Simulation summary

Crystal, Space group, Theory, Result
orthorhombic Sc3CoAg2 intermetallic, "Cmmm, no. 65", r2SCAN, N(E_F) 0.64 per eV per atom
orthorhombic La5Y3 intermetallic, "Pmmm, no. 47", r2SCAN, bulk modulus B 28 GPa
monoclinic VPd2Pt intermetallic, "P21/m, no. 11", r2SCAN, maximum integrated spin magnetization within an atomic sphere 1.21 μ_B
Al5Ge, Cmmm, r2SCAN, Bader partial charge averaged over Al sites 0.25 e; Bader partial charge averaged over Ge sites -1.25 e